Calculated properties

We ran HSE06 with spin-orbit coupling on BeSiP$_{2}$ (Pna2$_{1}$, orthorhombic) and found that its calculated band-gap energy is 1.85 eV. When W$_{8}$TaGaSe$_{3}$S$_{15}$ (P$\bar{3}$m1, trigonal) is calculated with hybrid DFT (HSE06), the calculated band-gap energy is 1.42 eV. When the (100) facet of WTe$_{2}$S$_{2}$O$_{15}$ (Cc, monoclinic) is calculated with r2SCAN+D4, the ionization energy is 9.63 eV. We ran DFT (r2SCAN) on PdNi$_{2}$Co$_{3}$ (C2/m, monoclinic) and found that its magnetic moment is 1.24 Bohr magnetons per atom.